| formula | symmetry | system | functional | remark | result |
|---|---|---|---|---|---|
| aluminum nitride (AlN) | - | interstitial P atom, +5 charge state, 1 × 10²⁰ defects per cm³, excluding scattering by free carriers, isotropic average | r2SCAN + T-matrix and Boltzmann transport | this method missed its lab check on dopants that give free carriers; the defect's scattering is probably a little low; its structure depends on the supercell's size | lattice thermal conductivity at 300 K (free paths limited by boundaries to 20 nm) 20.8 W/(m K); lattice thermal conductivity at 300 K (free paths limited by boundaries to 100 nm) 37.9 W/(m K); lattice thermal conductivity at 300 K (free paths limited by boundaries to 1000 nm) 70.1 W/(m K) |
| cubic indium oxide | - | interstitial Ni atom, q = +2, 2S = 2, no scattering by free electrons or holes | HSE06 (partly with r2SCAN force constants) + T-matrix and Boltzmann transport | the same calculation in r2SCAN missed its lab check on dopants that give free carriers; the defect's scattering is probably a little low; leaves out scattering by the defect's spin or reorientation | lattice thermal conductivity at 300 K (1e17 defects/cm³) 12.8 W/(m K); lattice thermal conductivity at 300 K (1e18 defects/cm³) 12.7 W/(m K); lattice thermal conductivity at 300 K (1e19 defects/cm³) 12.5 W/(m K); lattice thermal conductivity at 300 K (1e20 defects/cm³) 10.9 W/(m K); lattice thermal conductivity at 300 K (1e21 defects/cm³) 6.91 W/(m K) |
| 3C-silicon carbide | - | S-for-C substitution, q = +1, S = 1/2, n_def = 1 × 10²⁰ cm⁻³, no scattering by free electrons or holes | PBEsol (partly with r2SCAN force constants) + T-matrix and Boltzmann transport | the same calculation in r2SCAN missed its lab check on dopants that give free carriers; leaves out scattering by the defect's spin or reorientation; may not be converged in the phonon mesh | lattice thermal conductivity at 300 K (with only the defect's mass change) 373 W/(m K) |
| carbon (C) | #227 | interstitial F atom, q = -1, defect density 1×10²⁰ cm⁻³, without phonon-carrier scattering | r2SCAN + T-matrix and Boltzmann transport | this method missed its lab check on dopants that give free carriers; may not be converged in the phonon mesh; rough, as an atom is too loosely held to be harmonic | lattice thermal conductivity at 300 K (free paths limited by boundaries to 20 nm) 64.7 W/(m K); lattice thermal conductivity at 300 K (free paths limited by boundaries to 100 nm) 195 W/(m K); lattice thermal conductivity at 300 K (free paths limited by boundaries to 1000 nm) 506 W/(m K) |
| indium arsenide (InAs) | - | Sn-for-As substitution, charge state +1, 2 unpaired electrons, free-carrier scattering neglected, defect concentration 1 × 10²⁰ cm⁻³ | PBEsol (partly with r2SCAN force constants) + T-matrix and Boltzmann transport | the same calculation in r2SCAN missed its lab check on dopants that give free carriers; leaves out scattering by the defect's spin or reorientation; rough, as its electronic state depends on the k-points; the host's gap nearly or wholly closes in this functional | lattice thermal conductivity at 300 K (with only the defect's mass change) 19.1 W/(m K) |
| indium gallium zinc oxide (ZnInGaO4) | #160 | Zr-for-Ga substitution, modeled as ordered, q = +1 defects at 1E20/cm³, no phonon scattering by electrons or holes | PBEsol (partly with r2SCAN force constants) + T-matrix and Boltzmann transport | the same calculation in r2SCAN missed its lab check on dopants that give free carriers; the defect's scattering is probably a little low; the real, disordered material conducts heat much less well | lattice thermal conductivity at 300 K (along c) 16.2 W/(m K) |
| sapphire (alumina) | - | interstitial Cu atom, q = +2, S = 1/2, n_def = 1 × 10²⁰ cm⁻³, no scattering by free electrons or holes | r2SCAN + T-matrix and Boltzmann transport | this method missed its lab check on dopants that give free carriers; the defect's scattering is probably a little low; leaves out scattering by the defect's spin or reorientation | lattice thermal conductivity at 300 K (perpendicular to c) 23.0 W/(m K); lattice thermal conductivity at 300 K (along c) 24.7 W/(m K) |
| gallium nitride (GaN) | - | W-for-Ga substitution, q = +1, S = 2/2, without phonon–carrier scattering, orientational average | r2SCAN + T-matrix and Boltzmann transport | this method missed its lab check on dopants that give free carriers; the defect's scattering is probably a little low; leaves out scattering by the defect's spin or reorientation | lattice thermal conductivity at 300 K (1e17 defects/cm³) 239 W/(m K); lattice thermal conductivity at 300 K (1e18 defects/cm³) 231 W/(m K); lattice thermal conductivity at 300 K (1e19 defects/cm³) 188 W/(m K); lattice thermal conductivity at 300 K (1e20 defects/cm³) 95.1 W/(m K); lattice thermal conductivity at 300 K (1e21 defects/cm³) 30.4 W/(m K) |
| beta-gallium oxide | - | Mn-for-Ga substitution, oct. Ga site, uncharged, 4 unpaired e⁻, defect conc. 1E20/cm³, direction-averaged | r2SCAN + T-matrix and Boltzmann transport | this method missed its lab check; leaves out scattering by the defect's spin or reorientation | lattice thermal conductivity at 300 K (free paths limited by boundaries to 20 nm) 5.84 W/(m K); lattice thermal conductivity at 300 K (free paths limited by boundaries to 100 nm) 9.44 W/(m K); lattice thermal conductivity at 300 K (free paths limited by boundaries to 1000 nm) 14.2 W/(m K) |
| aluminum antimonide (AlSb) | - | antimony monovacancy (V_Sb), q = +1, without phonon-carrier scattering | r2SCAN + T-matrix and Boltzmann transport | this method missed its lab check on dopants that give free carriers; the defect's scattering is probably a little low; a lower structure may have been missed; this charge state may not be the stable one | lattice thermal conductivity at 300 K (1e17 defects/cm³) 62.2 W/(m K); lattice thermal conductivity at 300 K (1e18 defects/cm³) 57.2 W/(m K); lattice thermal conductivity at 300 K (1e19 defects/cm³) 36.8 W/(m K); lattice thermal conductivity at 300 K (1e20 defects/cm³) 13.5 W/(m K) |
| beta-silicon nitride | #176 | Bi-for-Si substitution, 1×10²⁰ cm⁻³ defects in the -1 charge state, Bi displaced on relaxation into an interstitial–vacancy-like pair, without phonon–carrier scattering | r2SCAN + T-matrix and Boltzmann transport | this method missed its lab check on dopants that give free carriers; the defect's scattering is probably a little low; this method makes the pure crystal's conductivity far too high | lattice thermal conductivity at 300 K (perpendicular to c) 39.5 W/(m K); lattice thermal conductivity at 300 K (along c) 73.1 W/(m K) |
| c-boron nitride | - | Co-for-B substitution, defect conc. 1E20/cm³, zero charge, 2 unpaired e⁻ | PBEsol (partly with r2SCAN force constants) + T-matrix and Boltzmann transport | the same calculation in r2SCAN missed its lab check; leaves out scattering by the defect's spin or reorientation; rough, as its electronic state depends on the k-points; the force constants are rough; sensitive to a small gap between the defect's levels | lattice thermal conductivity at 300 K (free paths limited by boundaries to 20 nm) 55.7 W/(m K); lattice thermal conductivity at 300 K (free paths limited by boundaries to 100 nm) 127 W/(m K); lattice thermal conductivity at 300 K (free paths limited by boundaries to 1000 nm) 203 W/(m K) |
| zinc telluride (ZnTe) | - | O-for-Te substitution, charge state 0, optimized geometry with off-center O | r2SCAN + T-matrix and Boltzmann transport | this method missed its lab check | lattice thermal conductivity at 300 K (1e17 defects/cm³) 18.0 W/(m K); lattice thermal conductivity at 300 K (1e18 defects/cm³) 17.7 W/(m K); lattice thermal conductivity at 300 K (1e19 defects/cm³) 15.0 W/(m K); lattice thermal conductivity at 300 K (1e20 defects/cm³) 8.04 W/(m K); lattice thermal conductivity at 300 K (1e21 defects/cm³) 2.76 W/(m K) |
| monoclinic hafnium oxide | #14 | interstitial Fe atom, charge state +2, 2 unpaired electrons, free-carrier scattering neglected, defect concentration 1 × 10²⁰ cm⁻³, directionally averaged | PBEsol (partly with r2SCAN force constants) + T-matrix and Boltzmann transport | the same calculation in r2SCAN missed its lab check on dopants that give free carriers; the defect's scattering is probably a little low; leaves out scattering by the defect's spin or reorientation; the host's anharmonic force constants fit less well than usual; sensitive to a small gap between the defect's levels | lattice thermal conductivity at 300 K (free paths limited by boundaries to 20 nm) 4.62 W/(m K); lattice thermal conductivity at 300 K (free paths limited by boundaries to 100 nm) 6.97 W/(m K); lattice thermal conductivity at 300 K (free paths limited by boundaries to 1000 nm) 9.65 W/(m K) |